Simulation summary

compound & case & theory & remark & ⟨M–O⟩ bond length of 3-coordinated O at the positive polar (P⁺) termination [Å] & mean Bader charge qB of μ_3-O at the surface on the positive side of the polarization [e] \\
\hline
slab model of the orthorhombic Pca21 Hf₀.₅Zr₀.₅O₂ (011) surface (free-standing, 12 cation layers) & polar axis c, Hf and Zr in alternate planes, bare, faces named by its polarization as cut & r2SCAN+rVV10 & not checked against measurements; the film left that phase as it relaxed, and what it became depends on the search & 2.15 & -1.31 \\